Calculated properties

formula & system & functional & remark & result \\
\hline
C_Si–F complex near the interface between SiO$_2$ and the polar faces of 4H-SiC & distance from interface 1 5.8 Å, within 4H-SiC, (0001) Si-face in contact with SiO$_2$ & HSE06 & one site in one model & net spin magnetic moment in charge state +3 0.00 μB \\
(V_O + H) near the interface of amorphous SiO$_2$ with overlying monoclinic HfO$_2$(001) & distance to interface 1 = 1.5 Å, in m-HfO$_2$ & HSE06 & one site in one model & net spin magnetic moment in charge state 0 1 μB; closest-neighbor bond length of the H atom, to Hf, charge state 0 2.008 Å; atomic charge of H in the intrinsic atomic orbital basis, charge state 0 -0.33 e; maximum Hirshfeld spin moment on a single atom (Hf), charge state 0 0.50 μB \\